formula, system, functional, remark, result
AlF2/Ru(0001) adsorption system, -, r2SCAN+rVV10//rev-vdW-DF2, the same calculation in rev-vdW-DF2 missed its lab check, "formation energy (against Al(s), HF(g) and H2(g)) -4.28 eV"
an adlayer of CH3O on Mo(110), 1.12 nm² cell, rev-vdW-DF2, -, work function (7.1 per nm²) 2.38 eV; mean Bader charge per adsorbate (7.1 per nm²) -0.67 e; work function (8.9 per nm²) 2.28 eV; mean Bader charge per adsorbate (8.9 per nm²) -0.65 e; work function (10.7 per nm²) 2.17 eV; mean Bader charge per adsorbate (10.7 per nm²) -0.64 e
surface formed when 8.5 F atoms per nm² are added to clean Si(100) with p(2×2) dimer buckling, "recoil ejection of SiF2 from the surface, recoil: 5.12 eV to whole SiF2, direction: outward normal, Si-Si bonds to surface: 2, depth of group's Si below highest atom: 1.49 Å, cell: 1.18 nm², temperature: 0 K, one trajectory", r2SCAN molecular dynamics, "may be off, as the trajectory didn't conserve energy well", magnetic moment within the SiF2's atomic spheres (at 14.58 fs) 0.00 μB; magnetic moment within the SiF2's atomic spheres (at 29.42 fs) 0.00 μB; magnetic moment within the SiF2's atomic spheres (at 50.17 fs) 0.00 μB; magnetic moment within the SiF2's atomic spheres (at 262.66 fs) 0.00 μB; magnetic moment within the SiF2's atomic spheres (at 377.07 fs) 0.00 μB; magnetic moment within the SiF2's atomic spheres (at 465.34 fs) 0.00 μB
amorphous-phase InGaZnO4, "H atom (neighbours Ga at 1.59 Å (which has 3 O), Ga at 1.82 Å (4 O); nearest O at 2.44 and 2.50 Å; H at 2.21 Å) at an O vacancy holding two H (charge 0; as two H on metals; the missing O was bonded to 1 In and 2 Ga; nearest metals Ga at 2.0 Å, Ga at 2.0 Å, In at 2.4 Å, Zn at 2.9 Å and Zn at 3.0 Å)", HSE06 on r2SCAN geometries, "such values missed their lab check, which had only other elements; a learned potential made the glass", quadrupole coupling C_Q of ²H 0.093 MHz; field-gradient asymmetry η 0.11
H⁻ production by DEA to gas-phase HfH2 with HfH as the neutral fragment, -, ωB97M-V//ωB97X-D3(BJ), not checked against measurements; spin-contaminated, thermochemical threshold energy at 0 K 2.13 eV
an isolated pair of neutral He and Mn atoms, "lowest electronic state found, spin-unrestricted", scalar-relativistic r2SCAN, -, expectation value of S² (0.05 Å apart) 3.75; expectation value of S² (0.07 Å apart) 3.75; expectation value of S² (0.1 Å apart) 3.75; expectation value of S² (0.125 Å apart) 3.75; expectation value of S² (0.15 Å apart) 3.75; expectation value of S² (0.2 Å apart) 3.75
the aqueous cleavage of the Si-N bond of Si(NH2)2F-N(SiH3)2 (a cluster model of silicon nitride) by water (helped by H3PO4), "3 further explicit waters, etchant at 1 mol/L, associative path", B3LYP-D4/C-PCM, this method missed its lab check; ωB97M-V's Si-N barriers are far below those from measured etch rates, Gibbs energy rise at 25 °C (between the two points that set ωB97M-V's barrier) 23.4 kJ/mol
α-cristobalite SiO2(101) with 4.9 Q3 silanols (single Si-OH) per nm², "reaction O-MoCl2(OH)2* + H2O → O-MoCl(OH)3* + HCl (co-reactant's ligand exchange; following O-H* + MoCl5 → O-MoCl4* + HCl and then O-MoCl4* + H2O → O-MoCl3(OH)* + HCl and then O-MoCl3(OH)* + H2O → O-MoCl2(OH)2* + HCl; the grafted Mo is bonded to one O of the surface), 1.63 nm² simulation cell", transition-state theory on ωB97M-V//r2SCAN+rVV10, r2SCAN+rVV10 missed its lab check on barriers; a lower path may exist; other bonds change too; the products lie above the transition state, "log10 of the rate of crossing the barrier in s⁻¹ (from the gas at 1 Torr, per free site, 100 °C) 0.8; log10 of the rate of crossing the barrier in s⁻¹ (from the gas at 1 Torr, per free site, 200 °C) 0.9; log10 of the rate of crossing the barrier in s⁻¹ (from the gas at 1 Torr, per free site, 300 °C) 0.9; log10 of the rate of crossing the barrier in s⁻¹ (from the gas at 1 Torr, per free site, 400 °C) 1.0; log10 of the rate constant of crossing the barrier in s⁻¹ (from the adsorbed state, 100 °C) 2.1; log10 of the rate constant of crossing the barrier in s⁻¹ (from the adsorbed state, 200 °C) 4.3"